Calculated properties

HSE06 fit to orders run on La2Co2O3Te2 [No. 139], transition: Néel finished: Curie-Weiss temperature from HSE06 energy mapping = -194 K
HSE06 fit to orders run on Ag3Hf2F14 [No. 2], transition: Néel finished: Curie-Weiss temperature from HSE06 energy mapping = -233 K
HSE06 fit to orders run on Cs2Ni2CoSe4 [No. 2], transition: either finished: Curie-Weiss temperature from HSE06 energy mapping = 8 K
HSE06 fit to orders run on Ba2LuRuO6 [No. 225], transition: Néel finished: Curie-Weiss temperature from HSE06 energy mapping = -184 K
HSE06 fit to orders run on hausmannite (Mn3O4), transition: Néel finished: Curie-Weiss temperature from HSE06 energy mapping = -368 K [experiment: Curie-Weiss temperature = -230 K (tetragonal spinel, from susceptibility at 80-340 K, magnetic susceptibility)]
HSE06 fit to orders run on PtVO4 [No. 109], transition: Néel finished: Curie-Weiss temperature from HSE06 energy mapping = 4 K
HSE06 fit to orders run on Y2MnFeO6 [No. 14], transition: Curie finished: Curie-Weiss temperature from HSE06 energy mapping = -337 K
HSE06 fit to orders run on β-Mn2V2O7 [No. 12], transition: either finished: Curie-Weiss temperature from HSE06 energy mapping = 38 K